First-principles data

We ran GGA-PBEsol on indium atoms randomly occupying tantalum lattice sites in elemental tantalum (Ta) (Im-3m) (c = 12.0/100 per lattice site) and found that its shortest distance from In to the nearest In is 2.89 Å, its shortest distance from In to the nearest Ta is 2.80 Å and its shortest distance from Ta to the nearest Ta is 2.68 Å.